Calculated properties

When a neutral O-site vacancy (next to 1 Pt and 2 Sn) in a sheet of Pt2SnO6 (supercell of 27 atoms) is calculated with GAM (remark: doubtful), the conduction band minimum below the vacuum level is 5.40 eV.

When a (010)-oriented surface of strontium iodide (SrI2) (Pbca) (d_slab = 7.6 Å) is calculated with r2SCAN meta-GGA, the conduction band minimum below the vacuum level is 2.60 eV.

When the (110) surface of WTiO4 (I41md) (7.1 Å film) is calculated with HSE12 (remark: doubtful), the conduction band minimum below the vacuum level is 4.31 eV.

When a (100)-oriented AgLaSrSe3 surface (P21/m) (d_slab = 15.3 Å) is calculated with PBEsol+D3(BJ), the conduction band minimum below the vacuum level is 4.02 eV.

We ran optPBE-vdW on a (100)-oriented trirutile WNbLiO6 surface (d_slab = 4.7 Å) and found that its conduction band minimum below the vacuum level is 4.28 eV.

We ran DFT (PBEsol) on a (100)-oriented Y2Ge3N4O3 surface (P-421m) (d_slab = 3.9 Å) and found that its conduction band minimum below the vacuum level is 2.97 eV.

When a two-dimensional crystal of SnZr4Se10 is calculated with optPBE-vdW, the conduction band minimum below the vacuum level is 5.54 eV.

We ran r2SCAN+D3(BJ) on a two-dimensional crystal of PdTeI2 (P21/m) (2 monolayers) and found that its conduction band minimum below the vacuum level is 5.54 eV.

When a (001)-oriented Fr5HF4 surface (I4/m) (d_slab = 12.3 Å) is calculated with r2SCAN+D4, the conduction band minimum below the vacuum level is 0.35 eV.

We ran r2SCAN+SOC on a two-dimensional crystal of ordered W0.2Mo0.8Se2 (Cm) (1-layer-thick film) and found that its conduction band minimum below the vacuum level is 3.93 eV.

When a (11-20)-oriented ordered In0.4Ga0.6As0.2Sb0.8 surface (R3m) (d_slab = 6.6 Å) is calculated with DFT (PBEsol), the conduction band minimum below the vacuum level is 4.58 eV.

We ran DFT-LDA on the (11-20) surface of CaHSBr (P63mc) (8.7 Å film) and found that its conduction band minimum below the vacuum level is 2.79 eV.

We ran r2SCAN meta-GGA on a (010) surface slab of Fe2PVO7 (~8 Å slab cut parallel to the {11-20} planes of the hexagonal parent structure) and found that its conduction band minimum below the vacuum level is 4.72 eV.

We ran HSE06 hybrid DFT on a (100)-oriented ZnHg2S3 surface (Cmc21) (d_slab = 12.1 Å) and found that its conduction band minimum below the vacuum level is 4.38 eV.

When a two-dimensional crystal of Be2H3BO5 (P1) (1-layer-thick film) is calculated with r2SCAN+rVV10 (remark: doubtful), the conduction band minimum below the vacuum level is 0.57 eV.

When the (010) surface of YScTe3 (P21/m) (6.3 Å film) is calculated with DFT (PBEsol), the conduction band minimum below the vacuum level is 4.34 eV.

We ran r2SCAN meta-GGA on a (001)-oriented surface of thallium(I) carbonate (Tl2CO3) (C2/m) (d_slab = 12.8 Å) and found that its conduction band minimum below the vacuum level is 2.58 eV.

When a (11-20)-oriented Ga2In2BAs5 surface (R3m) (d_slab = 4.0 Å) is calculated with v2-sregTM, the conduction band minimum below the vacuum level is 3.74 eV.

When a (010)-oriented Hg2CdSeTe2 surface (Cmc21) (d_slab = 7.8 Å) is calculated with r2SCAN meta-GGA, the conduction band minimum below the vacuum level is 4.21 eV.

When a two-dimensional crystal of CrCu2S4 is calculated with HSE06 hybrid DFT, the conduction band minimum below the vacuum level is 4.71 eV.

When a two-dimensional crystal of TaSe2H (R3m) (3 monolayers) is calculated with LAK (remark: doubtful), the conduction band minimum below the vacuum level is 3.62 eV.

We ran HSE12 on a (010)-oriented ordered In0.2Al0.8As0.4Sb0.6 surface (Cm) (d_slab = 8.5 Å) and found that its conduction band minimum below the vacuum level is 3.82 eV.

We ran r2SCAN+D3(BJ) on a sheet of As2OS2 (P1) (1 layer) and found that its conduction band minimum below the vacuum level is 3.72 eV.

We ran vdW-DF on a (010)-oriented Zn2MgSrF8 surface (Cmmm) (d_slab = 7.0 Å) and found that its conduction band minimum below the vacuum level is 2.95 eV.

We ran r2SCAN+rVV10 on a (001)-oriented surface of thallium manganese chloride (TlMnCl3) (Pnma) (d_slab = 7.2 Å) and found that its conduction band minimum below the vacuum level is 3.02 eV.

We ran WC on a (11-20)-oriented ordered Cs1.5Rb0.5NaAs surface (P3m1) (d_slab = 10.8 Å) and found that its conduction band minimum below the vacuum level is 1.41 eV.

We ran r2SCAN+D3(BJ)-ATM on a (010)-oriented ordered LiBr0.5I0.5 surface (Cm) (d_slab = 4.3 Å) and found that its conduction band minimum below the vacuum level is 1.66 eV.

We ran DFT (PBEsol) on a (10-10) film of LiTl2TiCl6 (about 12 Å thick (on the ordered crystal's own axes), with F for the outermost Cl) and found that its conduction band minimum below the vacuum level is 3.69 eV.

We ran mTASK on a sheet of HfS2 (R-3m) (3 layers) and found that its conduction band minimum below the vacuum level is 4.63 eV.

We ran HSE06 hybrid DFT on a (100)-oriented PbCs2F2Cl2 surface (I4/mmm) (d_slab = 12.2 Å) and found that its conduction band minimum below the vacuum level is 1.08 eV.

When a two-dimensional crystal of ZnYPS (R-3m) (2 monolayers) is calculated with HSE06+D3, the conduction band minimum below the vacuum level is 4.85 eV.

We ran HSE06 hybrid DFT on a (010)-oriented Bi2ZnO4 surface (C2/m) (d_slab = 6.8 Å) and found that its conduction band minimum below the vacuum level is 2.77 eV.